| Crystal | Symmetry | Theory | Electrons per atom (filled shells, O 2p) | Band centre from the valence band top (filled shells, O 2p) [eV] |
|---|---|---|---|---|
| CoMnAlO4 | P4122 | r²SCAN+U | 5.2 | -4.50 |